Calculated properties

a-Ga-Zn-O (cation ratio Ga:Zn = 1:1), 10 O atoms (those within 4 Å of the defect) at an O vacancy holding one H (charge +1; as H on metal; the missing O was bonded to 2 Ga and 2 Zn; nearest metals Ga at 1.8 Å, Zn at 2.0 Å, Ga at 2.5 Å, Zn at 2.7 Å and Zn at 2.9 Å) by r2SCAN meta-GGA (remark: not checked against measurements; a learned potential made the glass; without the cell's charged background, about 0.2 eV higher per unit of positive charge) → average initial-state O 1s core-level binding energy shift relative to the same atoms in the defect-free structure 0.07 eV
Mo3Si (Pm-3n), interstitial C by RPBE (remark: not checked against measurements) → E_f − E_f,min for C sites, Mo-rich limit bounded by zero native defect formation energy 0.86 eV, E_f − E_f,min for C sites, Si-rich limit bounded by zero native defect formation energy 0.56 eV, relative formation energy of C (most stable site = 0) at chemical potentials midway between the two limits 0.13 eV
Pt ad-cluster of 3 atoms on Cu(100), most stable structure located, not reacted with the substrate by r2SCAN+rVV10 (remark: this method missed its lab check) → average adatom–adatom binding energy per atom of the cluster, isolated-adatom reference (positive = attractive) 0.32 eV, detachment energy of one atom to an isolated adatom 0.73 eV, formation energy per metal atom (reference: bulk metal) 0.38 eV, E_bind per atom, free-atom reference (positive = stable) 5.73 eV
second transition state in the aqueous oxidation of the Si-Si bond of Si(SiH3)(SnH3)(OH)-SiH3 (a cluster model of SiGeSn) by HO2⁻, 3 further explicit waters, etchant at 1 mol/L, multistep oxidation; at this point: Si-O forms, Si-Si breaks, O-O breaks and 3 H transfers by ωB97M-V/SMD//B3LYP-D4 → Wiberg bond index of the Si–Si bond to the leaving group 0.70, net atomic charge of the silicon centre from intrinsic atomic orbitals 0.43 e, partial charge on the leaving silicon from intrinsic atomic orbital analysis 0.64 e, WBI of the forming Si–O bond 0.16